Simulation summary

At the DFT-PBEsol level, diffusion of the interstitial H along the (101)[010] symmetric tilt grain boundary in θ-CuAl2 (remark: not checked against measurements; a lower structure of the clean boundary exists) shows a segregation energy from the same defect in bulk CuAl2 (negative if bound) of -0.08 eV.

According to RPBE+D4, diffusion of the interstitial N along the coincidence interface of Al-terminated θ-CuAl2(001) with two sheets of graphene (matched at 3:20 surface cells, rotated by 15°, graphene strained by 3.5% and -0.4%) (remark: the same calculation in r2SCAN missed its lab check; an idealized interface; its electronic state is unsure; its dispersion energy is unsure) has a segregation energy from the same defect in bulk CuAl2 (negative if bound) of 0.04 eV.

At the DFT-PBEsol level, diffusion of the pair of substitutional S and a vacancy on Al sites along the coincidence interface of Al-terminated θ-CuAl2(001) with TiN(001) (matched at 1:4 surface cells, rotated by 0°, TiN strained by 0.3% and 0.3%) (remark: the same calculation in r2SCAN missed its lab check; an idealized interface) shows a segregation energy from the same defect in bulk CuAl2 (negative if bound) of -0.53 eV.